Calculated properties

cubic Y2O3 [Ia-3], Al on Y's site next to Al on Y's site, charge +1, spin 1/2, on the Y site with 6 O at a mean 2.28 Å and the Y site with 6 O at a mean 2.28 Å, about C1 symmetry, nucleus: Y with 6 O at 2.21 to 2.50 Å, 2.5 Å from the atom with the most spin, mean of 2 alike by HSE (remark: a lower, rearranged state exists; the isotropic part lacks core polarization) → isotropic hyperfine constant a of yttrium-89 4.60 MHz, A_dip(⁸⁹Y) (A∥ = A_iso + 2A_dip) 0.18 MHz
Si(100)-(2×1), with one H on each dimer atom, reaction Si-H* + Al(OiPr)3 → Si-Al(OiPr)2* + iPrOH (ligand exchange on a hydrogen-ended surface), 1.18 nm² cell by HSE06-D3(BJ)//r2SCAN+rVV10 (remark: its k-points omit Γ, so the gap may be too wide) → computed thin-slab band gap including surface states before the reaction 2.12 eV, highest occupied level of the slab relative to the vacuum level before the reaction -5.50 eV, vacuum-referenced LUMO level of the slab prior to the reaction -3.38 eV, computed final-state band gap Eg of the thin slab (with surface states, without any gas-phase product) 2.13 eV, vacuum-aligned highest occupied eigenvalue of the slab in the final state without any gas-phase product -5.32 eV, energy of the slab's lowest unoccupied state relative to the vacuum level after reaction and removal of any gas-phase product -3.19 eV
Si0.5Ge0.5(100), with OH on each dimer's Si and H on its Ge, on alternate sides of the row, Si atom (in SiH3; bonded to 3 H, and to O of the surface) of reacted Si2H6 (split into SiH3 (on Si) and H4OSi (with OH from the slab, with no bond to the surface)), coverage 0.82 per nm² by HSE06 ΔSCF on r2SCAN+rVV10 geometries (remark: not checked against measurements; one random arrangement of the alloy; other products may be lower) → Si 2p3/2 binding energy minus that of Si bonded to 3 H and Si in gaseous Si2H6 -0.02 eV
H-terminated Ge(111) (one H per top Ge) with 7.2 O per nm² adsorbed, removal of one surface atom as Ge(g), 1.25 nm² cell by rev-vdW-DF2//r2SCAN+rVV10 (remark: not checked against measurements; an upper bound) → removal energy at the easiest site found, with any ligands taken from the surface 5.13 eV
Si3N4 on polar-face GaN, N atom (bonded to 3 Si at 1.71 to 1.77 Å; 3.6 Å from the defect's centre; 5.3 Å into the amorphous Si3N4 from the interface at the N face (000-1) of GaN) at an N vacancy (charge +1; 3.7 Å into the amorphous Si3N4 from the interface at the Ga face (0001) of GaN) in a stack by HSE06 ΔSCF (remark: atoms' shifts narrowly missed their lab check; one small model of the interface; includes a wider rearrangement of the stack; a lower structure may be missing; includes this model's interface dipole) → EB(N 1s) − ⟨EB⟩(N 1s inside defect-free GaN) 0.17 eV
clean m-HfO2(-111), reaction SiH3(NiPr2) → SiH3* + NiPr2* (dissociative adsorption), 1.31 nm² cell by HSE06-D3(BJ)//r2SCAN+rVV10 (remark: not checked against measurements) → ΔE_ads of the pre-reaction complex (negative when bound) -1.62 eV, reaction energy relative to the separated reactants -1.56 eV, reaction energy from the separated reactants to the product, at the best site found -1.79 eV
reaction Ta(NH3)Cp(CO)4* → TaCp(CO)4* + NH3* on N-terminated ε-TaN(10-11) by RPBE//rev-vdW-DF2 (remark: this method puts whole depositions too far uphill) → ΔE of reaction with adsorbates at infinite separation -1.35 eV
amorphous In-Zn mixed oxide with a molar In-to-Zn ratio of 5:1, In atom (bonded to 6 O; 2.88 Å from the defect) at an O vacancy (charge +2; the missing O was bonded to 4 In; nearest metals In at 2.0 Å, In at 2.5 Å, In at 2.9 Å, In at 3.0 Å and Zn at 3.2 Å) by LAK on r2SCAN geometries (remark: such values missed their lab check, which had only other elements; a learned potential made the glass; includes a lasting rearrangement of the glass) → ¹¹⁵In quadrupolar coupling constant C_Q 118 MHz
alpha-Al2O3, Bi dopant on an Al site, charge +2, no free-carrier scattering, 1e20 defects/cm³, averaged over directions by PBEsol (partly with r2SCAN force constants) + T-matrix and Boltzmann transport (remark: the same calculation in r2SCAN missed its lab check on dopants that give free carriers; the defect's scattering is probably a little low; may not be converged in the phonon mesh) → suppression of the phonon thermal conductivity at room temperature 36 %, defect contribution to the thermal resistivity at room temperature 16 m K/kW
InP (indium phosphide) [F-43m], interstitial Be at the core of the 30° Shockley partial dislocation with P core atoms, Burgers vector 1/6⟨112⟩, line along ⟨110⟩, glide plane (111), core structure: glide set, with its core atoms paired along the line, one defect per 16.7 Å of line by HSE06 on r2SCAN geometries (remark: the same calculation in r2SCAN missed its lab check in Si) → defect–dislocation binding energy at midgap EF, q = 0 at the core and q = +2 in the bulk, positive for attraction 1.57 eV
Cu2O(111) (clean surface), surface Cu atom (bonded to O; 2.8 Å below the adsorbate-free surface's top heavy atom; one of 4 alike) beside reacted AlMe2Cl (split into CH3AlCl (on Cu and O) and CH3O (with O from the slab, with no bond to the surface)), coverage 0.81 per nm² by HSE06 ΔSCF on r2SCAN+rVV10 geometries (remark: its lab check passed, but had no case like this; another termination may be more stable; the surface is metastable, as it has a lower form; its calibration, in a metal, may not carry over; other products may be lower; less sure for a transition metal in a compound) → binding energy Eb of the copper 2p3/2 level with respect to the vacuum level of the surface without adsorbates (calibrated to one measured line) 937.68 eV
Si4O5N2 layer on the (001) surface of silicon, Si atom (bonded to 1 H at 1.58 Å, 1 O at 1.66 Å, 1 F at 1.70 Å and 2 Si at 2.34 to 2.39 Å; bonded to the added F; 0.9 Å into the Si from the interface) at a regular Si-Si bond with added F (charge -1; 1.0 Å into the Si from the interface) in a stack by r2SCAN ΔSCF on HSE06 geometries (remark: atoms' shifts narrowly missed their lab check; one small model of the interface; atoms move off their sites; a bond of the stack has broken; the frozen core made Si's shifts 12% too large in test molecules) → Si 2p binding energy shift with respect to the average in the interior of defect-free silicon 0.63 eV
amorphous In-Ga-Zn oxide (In:Ga:Zn = 10:1:1), Ga atom (neighbours O at 1.87, 1.88, 1.96 and 1.98 Å; H at 1.79 Å; nearest metal Zn at 3.01 Å; 1.79 Å from the defect) at an O vacancy holding one H (charge +1; as H on metal; the missing O was bonded to 1 In, 1 Ga and 1 Zn; nearest metals Ga at 1.8 Å, Zn at 2.0 Å, In at 2.2 Å, In at 3.3 Å and In at 3.7 Å) by r²SCAN (remark: such values missed their lab check; a learned potential made the glass; the structure isn't a minimum in HSE06) → ⁷¹Ga quadrupolar coupling constant C_Q -14.3 MHz, quadrupolar asymmetry 0.73
Ni_ads on free-standing monolayer puckered SnSe by HSE (remark: the same atoms are lower as another defect; such sites, shapes and spins missed their lab check) → total magnetic moment (spin only) in charge state +2 0.0 μB, distance from Ni to the nearest Se atom, charge state q = +2 2.30 Å, out-of-plane height of Ni above the monolayer's outer atomic plane in the +2 charge state 0.23 Å, QB(Ni) at q = +2 0.13 e, total magnetic moment (spin only) in charge state +1 1 μB, distance from Ni to the nearest Se atom, charge state q = +1 2.35 Å
silver (111) surface, bare before adsorption, with 20.8 × 10¹⁴ H atoms/cm² adsorbed, reaction 1/2 H2(g) → H(surface), 0.86 nm² cell by rev-vdW-DF2//r2SCAN+rVV10 (remark: r2SCAN+rVV10 missed its lab check; a rebuilt layer, which a real surface needn't reach) → avg. reaction energy, zero to current coverage 0.36 eV, average reaction energy from 13.9 per nm² to this coverage 0.55 eV
monoclinic Ga2O3, vanadium atom occupying a Ga lattice site, octahedral Ga site, charge +2, no free-carrier scattering, 1e20 defects/cm³, averaged over directions by r2SCAN + T-matrix and Boltzmann transport (remark: this method missed its lab check on dopants that give free carriers; the defect's scattering is probably a little low; the change in the bonds probably reaches beyond the atoms calculated) → LTC at room temperature with a 20 nm boundary MFP 5.26 W/m·K, LTC at room temperature with a 100 nm boundary MFP 8.18 W/m·K, LTC at room temperature with a 1000 nm boundary MFP 12.2 W/m·K